Simulation summary

| Formula | Symmetry | System | Functional | Remark | Result |
|---|---|---|---|---|---|
| Ba2Ag | Pnma | (010) surface, 7.1 Å film | DFT-r2SCAN | - | surface energy 0.41 J/m² |
| MgIn2 | Cm | (010) surface, 6.7 Å film | DFT-r2SCAN | - | surface energy 0.48 J/m² |
| rhombohedral Mo2PtAl9 | R3 | Zn_Al (site 3 of 5), 1 in 36 | SOGGA | - | density of states within about 0.4 eV of the Fermi level 0.408 states/eV per atom |
| tetragonal LiZnCdGaSe4 | I-4 | - | MACE-MPA-0 (machine-learned potential) | - | shear modulus (Hill average) 18.45 GPa; Young's modulus (Hill average) 47.98 GPa; highest zone-centre vibration of the computed cell 322.7 cm⁻¹; energy of mixing from LiZn2GaSe4 and LiCd2GaSe4 in the I-42m structure 0.354 meV/atom; Poisson's ratio (Hill average) 0.300; longitudinal speed of sound in a polycrystal 3.727 km/s |
| tetragonal HfV2Ga4 | I4/mmm | neutral vanadium on the Hf site, 28-atom cell | DFT-r2SCAN | - | spin polarisation near the Fermi level 7.86 % |
| rhombohedral HfZrCS (11-20) | R3m | 5.0 Å film | DFT-PBEsol | - | work function 3.57 eV |
| orthorhombic TaNbVGe2 | Pmc21 | - | PET-OMAD-S (machine-learned potential) | - | transverse speed of sound in a polycrystal 2.879 km/s; elastic Debye temperature 384.0 K |
| triclinic ScAu8Ga2 (010) | P-1 | 9.8 Å film | DFT-HSE06 | doubtful: it includes the strain energy of another functional's geometry | surface energy 0.93 J/m² |
| BaLaPd2As2 | P-3m1 | - | DFT-r2SCAN | - | lattice constant a 4.380 Å; lattice constant c 8.787 Å |
| trigonal FeCo3 (10-10) | P-3m1 | 4.2 Å film | DFT-HSE06 | doubtful: it includes the strain energy of another functional's geometry | surface energy 1.58 J/m² |
| Hf2TiSe4Te2 | - | nanosheet | HISS | doubtful | density of states within about 0.4 eV of the Fermi level 0.058 states/eV per atom |
| rhombohedral LaBiAl2O6 | R32 | - | r2SCAN+rVV10 | - | calculated widest gap near the Fermi level 3.163 eV; calculated gap between filled and empty levels 3.163 eV |
| orthorhombic ScHfIr2 | Cmmm | - | optB88-vdW | - | density of states within about 0.4 eV of the Fermi level 0.577 states/eV per atom |
| monoclinic Ga2SSe2 | Cm | - | DFT (LDA) | - | electron effective mass 0.15 electron masses |
| cubic TaRuFeAl (110) | F-43m | 12.7 Å film | r2SCAN+rVV10 | doubtful: the cells may be in different spin or electronic states, so their differences needn't come from the stated change | work function 4.70 eV |
| orthorhombic NpAl4 (100) | Imma | 6.6 Å film | DFT-PBEsol | not the ground state | mean distance to the nearest neighbour 2.774 Å; distance between the film's outermost nuclei 4.585 Å; shortest distance between two atoms 2.649 Å |
| tetragonal Cs4IrRhBr10 | I4/mmm | - | DFT-r2SCAN | doubtful: it includes the strain energy of another functional's geometry | formation energy -1.35 eV per atom |
| hexagonal Ca3Mg3In2Ga | P-62m | - | PET-OMat-S (machine-learned potential) | - | elastic constant C44 34.62 GPa; Poisson's ratio (Hill average) 0.282; longitudinal speed of sound in a polycrystal 4.186 km/s; transverse speed of sound in a polycrystal 2.305 km/s; elastic Debye temperature 256.0 K |
| monoclinic Ca2Zn3In | Cm | - | DFT-HSE06 | doubtful: it includes the strain energy of another functional's geometry | formation energy -0.32 eV per atom |
| orthorhombic BaMgAuGa2 | Imm2 | - | DFT-PBEsol | - | volume 23.0 Å³ per atom |
| tetragonal NbVMo6 | P4/mmm | Ti_Mo (site 2 of 3), 1 in 24 | DFT-r2SCAN | - | substitution energy -0.24 eV |
| Mo5B2P | Fmmm | C substituting for B, 1 in 8 | DFT-PBEsol | - | substitution energy 1.66 eV |
| rhombohedral magnesium telluride | R-3m | nanosheet, 2 layers | G0W0+BSE | - | binding energy of the lowest direct exciton 0.498 eV |
| monoclinic Sc6BSe5 | C2/m | Br_Se (site 3 of 3), 1 in 15 | DFT-r2SCAN | - | density of states within about 0.4 eV of the Fermi level 0.451 states/eV per atom |